compound, case, functional, remark, CBM at 0.53 of Γ→K vs. vacuum (top surface) [eV], fraction of the CBM probability density in layer 1 from the bottom [%], fraction of the CBM probability density in layer 2 from the bottom [%], fraction of the CBM probability density in layer 3 from the bottom [%], fraction of the CBM probability density in layer 4 from the bottom [%], fraction of the CBM probability density in layer 5 from the bottom [%]
a 5-layer stack of MoS2 in AbA CaC AcA CaC AbA stacking, "sites lettered from the bottom, anions in capitals", rev-vdW-DF2 with spin-orbit coupling, not checked against measurements, -4.665, 6, 27, 33, 27, 6